Simulation summary

crystal  symmetry  case  functional  remark  result
3C-SiC  F-43m  interstitial H, 3C polytype, charge 0, spin 1/2, about Cs symmetry, nucleus: C with 4 Si at 1.89 Å, 5.11 Å from the atom with the most spin  r²SCAN on HSE06 geometries  this charge is never the stable one; the cell is far too small for this state; in a test radical the isotropic part was over 25% off the all-electron value  ¹³C isotropic hyperfine parameter a_iso 19.1 MHz; dipolar part of the ¹³C hyperfine interaction, (A∥ − A_iso)/2 0.06 MHz
C  Fd-3m  O on C's site next to a vacancy of C, charge 0, spin 1, about C3v symmetry, nucleus: C with 4 C at 1.50 to 1.56 Å, 1.5 Å from the atom with the most spin, mean of 6 alike  PBEsol on HSE06 geometries  -  ¹³C isotropic hyperfine parameter a_iso -4.94 MHz; dipolar part of the ¹³C hyperfine interaction, (A∥ − A_iso)/2 1.13 MHz; Voronoi spin population of the atom 0.010 electrons